First-principles data

1. GaZrSbO₆ in P4₂nm, no. 102: r²SCAN electrons per atom (filled shells, Ga 4s) 0.5, band centre from the valence band top (filled shells, Ga 4s) -6.12 eV, electrons per atom (filled shells, Ga 4p) 0.7, band centre from the valence band top (filled shells, Ga 4p) -4.01 eV, electrons per atom (filled shells, Zr 4d) 1.7, band centre from the valence band top (filled shells, Zr 4d) -3.47 eV